Na<sub>2</sub>BeGeSeS<sub>3</sub> in P1; DFT-HSE06 (remark: doubtful: it includes the strain energy of another functional's geometry); mixing energy relative to Na<sub>2</sub>BeGeSe<sub>4</sub> and Na<sub>2</sub>BeGeS<sub>4</sub> in the I-4 structure 1.45 meV atom⁻¹